Computed values

α-GeTe (R3m), -1.6% biaxial strain in the (10-10) plane / PET-OMAD-S (machine-learned potential) / orientation-averaged phonon thermal conductivity at 300 K 5.743 W/m·K / κ_lat ⊥ c at 300 K 5.804 W/m·K / lattice thermal conductivity κL along c at 300 K 5.620 W/m·K / isotopically pure lattice thermal conductivity κ_pure at 300 K, averaged over x, y and z 5.871 W/m·K; vs lab value: unstrained GeTe (R3m): thermal conductivity = 7 W/(m K) (300 K), thermal conductivity = 2.04 W/(m K) (lattice part)
InTlBi₂ (No. 122) / SevenNet-0 (machine-learned potential) / lowest ω_opt(Γ) (< 0 if imaginary) 32.08 cm-1
LaCu3B (Pm-3m) / r2SCAN / density of electronic states g(E) within roughly 0.2 eV on either side of the Fermi level 0.548 states/eV per atom
ZrTi3Si4 (Cm) / r2SCAN / formation energy per atom -0.8 eV/atom
chalcopyrite cadmium tin arsenide (No. 122) / PBEsol / formation energy per atom -0.1 eV/atom; vs lab value: formation enthalpy = -60.7 kJ/mol
Ga₂Al₅P₇ (No. 160) / PET-OMat-S+D3(BJ) (machine-learned potential) / stiffness matrix element C44 42.71 GPa / ν_VRH 0.264 / HV (empirical estimate) 7.290 GPa / aggregate compressional wave velocity VP 7.233 km/s / aggregate shear-wave velocity VS 4.095 km/s / θD from elastic constants 497.5 K
Sc₂Si (No. 164) / optPBE-vdW / calculated energy gap 0.0 eV
TiZnGa₂ (No. 12) / r2SCAN+D3(BJ)-ATM / density of electronic states g(E) within roughly 0.4 eV on either side of the Fermi level 0.278 states/eV per atom
La₃SbBiAs (No. 15), at a pressure of 2 GPa / r2SCAN+SOC / density of electronic states g(E) within roughly 0.4 eV on either side of the Fermi level 0.169 states/eV per atom
WZrS2Se2 (P3m1), -0.8% biaxial strain in the (0001) plane / GFN1-xTB (tight binding) (remark: doubtful: it relaxed to a cell whose proportions differ from the given one's by over 8%) / strain energy per atom 1.413 meV/atom / mean in-plane stress σ∥ (positive = tensile) -1.471 GPa
ScInN2 (Cm) / MS1 / formation energy per atom -0.8 eV/atom
NbNi2Si2 (I4/mmm) / r2SCAN+rVV10 / volume per atom 13 Å³ per atom
MgAgNiAl (No. 216) / EAM (force field) / stiffness matrix element C11 76.06 GPa / stiffness matrix element C12 91.55 GPa / stiffness matrix element C44 30.68 GPa
Sr₂Ag₂AsPO₈ (No. 38) / PBEsol / volume per atom 14 Å³ per atom
Au₄GeBi₂S (No. 121), keeping the In₄GeBi₂S lattice / r2SCAN+D3(BJ)-ATM / density of electronic states g(E) within roughly 0.2 eV on either side of the Fermi level 0.670 states/eV per atom
Li2CdSnSe2Te2 (C2) / TPSS / volume per atom 30 Å³ per atom